Simulation summary

Calculations on ilmenite SnCdO₃ (space group #148) with AMSET (on r²SCAN's bands) yield an electron mobility in the photodiode of 244.8 cm²/Vs and a hole mobility in the photodiode of 4.8 cm²/Vs.
With AMSET (on HSE06's bands), we obtain for orthorhombic InAsSe (space group #62) an electron mobility in the photodiode of 299.1 cm²/Vs and a hole mobility in the photodiode of 72.7 cm²/Vs.
Calculations on cubic RhAsS (space group #198) with AMSET (on r²SCAN's bands) yield an electron mobility in the photodiode of 54.2 cm²/Vs and a hole mobility in the photodiode of 385.5 cm²/Vs.
Calculations on tetragonal Zn₂HgMgS₄ (space group #121) (wavelength: 355, thickness: 2000, diameter: 50, bias: 3, gap: HSE06, bands: semilocal, hole mobility: 130) with AMSET (on r²SCAN's bands) (remark: with an input set by hand) yield an electron mobility in the photodiode of 133.9 cm²/Vs.
Calculations on ScVTe2O8 (space group P21/c) with AMSET (on r²SCAN's bands) yield an electron mobility in the photodiode of 3.0 cm²/Vs and a hole mobility in the photodiode of 0.8 cm²/Vs.
Calculations on orthorhombic AgTlSe (space group #62) with AMSET (on r²SCAN's bands) yield an electron mobility in the photodiode of 88.9 cm²/Vs and a hole mobility in the photodiode of 27.4 cm²/Vs.
With AMSET (on r²SCAN's bands), we obtain for BaCuScTe3 (space group Cmcm) (wavelength: 405, thickness: 500, diameter: 20, bias: 1.2, gap: HSE06, bands: semilocal) an electron mobility in the photodiode of 27.6 cm²/Vs and a hole mobility in the photodiode of 71.0 cm²/Vs.
Calculations on monoclinic Ge₂MoO₅ (space group #14) (wavelength: 248, thickness: 2000, diameter: 50, bias: 3, gap: HSE06, bands: semilocal) with AMSET (on r²SCAN's bands) yield an electron mobility in the photodiode of 2.6 cm²/Vs and a hole mobility in the photodiode of 2.3 cm²/Vs.
With a device simulation on DFT inputs, we obtain for monoclinic BiCaSe₂Br (space group #12) (wavelength: 355, thickness: 2000, diameter: 80, bias: 5, gap: HSE06, bands: semilocal, electron mobility: 30) (remark: with an input set by hand) an electron mobility in the photodiode of 30.0 cm²/Vs.
With AMSET (on r²SCAN's bands), we obtain for monoclinic AsIO₅ (space group #15) (wavelength: 248, thickness: 2000, diameter: 80, bias: 5, gap: HSE06, bands: semilocal) an electron mobility in the photodiode of 18.8 cm²/Vs and a hole mobility in the photodiode of 10.4 cm²/Vs.
With AMSET (on HSE06's bands), we obtain for rhombohedral InYSe₃ (space group #160) an electron mobility in the photodiode of 126.7 cm²/Vs and a hole mobility in the photodiode of 20.9 cm²/Vs.
Calculations on orthorhombic ZnMgO₂ (space group #26) with AMSET (on r²SCAN's bands) yield an electron mobility in the photodiode of 157.7 cm²/Vs and a hole mobility in the photodiode of 4.9 cm²/Vs.
With AMSET (on r²SCAN's bands), we obtain for ScGaN2 (space group Pna21) an electron mobility in the photodiode of 40.9 cm²/Vs and a hole mobility in the photodiode of 2.8 cm²/Vs.
Calculations on orthorhombic BiPbO₂I (space group #63) with AMSET (on r²SCAN's bands) yield an electron mobility in the photodiode of 24.8 cm²/Vs and a hole mobility in the photodiode of 4.8 cm²/Vs.
With AMSET (on r²SCAN's bands), we obtain for rhombohedral ScCuS₂ (space group #166) an electron mobility in the photodiode of 35.4 cm²/Vs and a hole mobility in the photodiode of 55.0 cm²/Vs.
With AMSET (on r²SCAN's bands), we obtain for cubic In₂CaO₄ (space group #227) an electron mobility in the photodiode of 192.1 cm²/Vs and a hole mobility in the photodiode of 7.3 cm²/Vs.
With AMSET (on HSE06's bands), we obtain for triclinic KSb₂Se₄ (space group #2) an electron mobility in the photodiode of 22.0 cm²/Vs and a hole mobility in the photodiode of 13.7 cm²/Vs.
Calculations on monoclinic TlSb₃S₅ (space group #14) with AMSET (on r²SCAN's bands) yield an electron mobility in the photodiode of 8.6 cm²/Vs and a hole mobility in the photodiode of 6.6 cm²/Vs.
Calculations on monoclinic HgAg₂GeSeS₃ (space group #8) with AMSET (on HSE06's bands) yield an electron mobility in the photodiode of 181.3 cm²/Vs and a hole mobility in the photodiode of 14.6 cm²/Vs.
Calculations on Zn2SnO4 (space group P4122) (wavelength: 193, thickness: 2000, diameter: 50, bias: 3, gap: HSE06, bands: semilocal) with AMSET (on r²SCAN's bands) yield an electron mobility in the photodiode of 238.0 cm²/Vs and a hole mobility in the photodiode of 7.3 cm²/Vs.
Calculations on rutile GeO2 (space group P42/mnm) with AMSET (on HSE06's bands) yield an electron mobility in the photodiode of 371.0 cm²/Vs and a hole mobility in the photodiode of 39.8 cm²/Vs.
With AMSET (on r²SCAN's bands), we obtain for Zn5SeS4 (space group I-4m2) an electron mobility in the photodiode of 310.1 cm²/Vs and a hole mobility in the photodiode of 26.7 cm²/Vs.
With AMSET (on r²SCAN's bands), we obtain for tetragonal SnBeTl₂Te₄ (space group #121) an electron mobility in the photodiode of 25.2 cm²/Vs and a hole mobility in the photodiode of 18.9 cm²/Vs.
With AMSET (on r²SCAN's bands), we obtain for monoclinic MoBaTeO₅F₂ (space group #14) an electron mobility in the photodiode of 1.1 cm²/Vs and a hole mobility in the photodiode of 3.2 cm²/Vs.